Simulation summary

Q: What does r2SCAN give for Ti substituting for Ru in amorphous Ru70Ta30 (averaged over sites) (remark: this method missed its lab check; a learned potential made the glass; only 2 sites gave a value; sites were chosen for an easy hop of the host's atom)?
A: The activation energy offset from ruthenium self-diffusion by vacancy hopping (migration energy difference minus vacancy binding energy) is -0.70 eV.

Q: What does RPBE on r2SCAN geometries give for Mo substituting for Ru in amorphous Ru70Ta30 (averaged over sites) (remark: the same calculation in r2SCAN missed its lab check; a learned potential made the glass; some hops differ from the host atom's; sites were chosen for an easy hop of the host's atom)?
A: The activation energy offset from ruthenium self-diffusion by vacancy hopping (migration energy difference minus vacancy binding energy) is -0.29 eV.